{"compound": "Fe3SiW2", "space_group": "P63/mmc, hexagonal", "method": "DFT-r2SCAN", "G [GPa]": 135, "Young's modulus (Y) [GPa]": 341}